DFT results

hydroxylated α-cristobalite SiO₂(101) (single silanols, 4.9 OH/nm²), band of the bend of OH bonded to Si (mixed with the Si-O stretch of OH bonded to Si; motion of the slab's own bonds; the lower in wavenumber of 2 such; one mode per cell) at the reacting site after the step O-H* + Hf(MeCp)2Me(OMe) → O-Hf(MeCp)Me(OMe)* + MeCpH, 1.6 nm² surface cell | r2SCAN+rVV10 (remark: not checked against measurements; the product may have lower forms) | IIR per cell (E ⊥ surface) 2.3 km/mol